DFT results

Task: estimate the DFT-PBEsol result for CrNbN2 in P4/mmm, #123 ([001] axis strained uniaxially by -0.8%).
Answer: length of lattice vector a 3.030 Å, c-axis lattice parameter 4.185 Å, volumetric mass density 7.471 g/cc, nearest-neighbor distance averaged over all atoms 2.093 Å, d_min(N–first shell) 2.093 Å and maximum distance from N to its first-shell neighbors 2.143 Å